Crystal	Space group	System	Theory	Ionization potential (IP) [eV]
Bi2InS4I	C2/m	(010) surface, 5.9 Å film	r2SCAN	5.74
ScRbGeBr<sub>6</sub>(11-20)	P312, No. 149	thickness t = 10.5 Å	r2SCAN	6.47
Pb<sub>2</sub>MgSSe<sub>2</sub>(010)	Imm2, No. 44	thickness t = 5.9 Å	HSE06	4.67
Rb2NbO3F	-	(100) film, about 10 Å thick, with K for the outermost Rb	optB88-vdW	4.37